Computed values

r2SCAN gives FeRh4In3 [No. 123] a logarithmic derivative of the magnetic moment with respect to volume of 0.44 and an inverse volume compressibility of 179 GPa. r2SCAN gives Ti2NbCo [No. 123] a logarithmic derivative of the magnetic moment with respect to volume of 1.86 and an inverse volume compressibility of 146 GPa. r2SCAN gives MnFe14Al [No. 65] a logarithmic derivative of the magnetic moment with respect to volume of 0.64 and an inverse volume compressibility of 158 GPa. r2SCAN gives MnRh4Zn5 [C2/m] a logarithmic derivative of the magnetic moment with respect to volume of 0.45 and an inverse volume compressibility of 170 GPa. r2SCAN gives Y5Au2In [No. 140] a logarithmic derivative of the magnetic moment with respect to volume of -0.16 and an inverse volume compressibility of 59.0 GPa. r2SCAN predicts that TiFe2B4 [No. 71] has a logarithmic derivative of the magnetic moment with respect to volume of 2.14 and an inverse volume compressibility of 205 GPa. r2SCAN predicts that VMoSb4 [No. 8] has a logarithmic derivative of the magnetic moment with respect to volume of 3.46 and an inverse volume compressibility of 91.7 GPa. r2SCAN predicts that Sc4NiIn3 [No. 123] has a logarithmic derivative of the magnetic moment with respect to volume of 1.10 and an inverse volume compressibility of 78.9 GPa. r2SCAN predicts that Ti4MnSb2 [No. 140] has a logarithmic derivative of the magnetic moment with respect to volume of 1.90 and an inverse volume compressibility of 84.2 GPa. r2SCAN gives Sc8PdZn2 [No. 12] a logarithmic derivative of the magnetic moment with respect to volume of 2.10 and an inverse volume compressibility of 69.9 GPa. r2SCAN gives Ag2InF6 [P42/mnm] a logarithmic derivative of the magnetic moment with respect to volume of 0.03 and an inverse volume compressibility of 78.7 GPa. r2SCAN predicts that VCrC [Fdd2] has a logarithmic derivative of the magnetic moment with respect to volume of 6.43 and an inverse volume compressibility of 182 GPa.